Simulation summary

amorphous InGaZnO4 with a low mass density of 5.24 g cm⁻³, O atom (bonded to 3 In and 1 Zn at 1.91 to 2.41 Å), undefected host, quenched structure no. 3 by r2SCAN with semicore states (remark: such values missed their lab check; a learned potential made the glass) -> ¹⁷O quadrupolar coupling constant C_Q 2.58 MHz